Simulation summary

DFT-r2SCAN gives BaSrNi4 in #71 a lowest optical phonon at the zone centre (negative if imaginary) of 75.45 cm⁻¹.
DFT-PBEsol gives BaRuTe in #187 a lowest optical phonon at the zone centre (negative if imaginary) of 66.95 cm⁻¹.